First-principles data

Compound; Case; Functional; Remark; E(+2/+1) − E_V, with E_V of amorphous ZrO₂ [eV]
an O vacancy near the interface of amorphous ZrO2 on amorphous Al2O3; 5.7 Å into the amorphous ZrO2 from interface 1, at a site bonded to 3 Zr; r2SCAN; "one site in one model; the glass itself may hold the carrier; a lower structure may be missing; the same calculation in HSE06 missed its lab check"; 3.41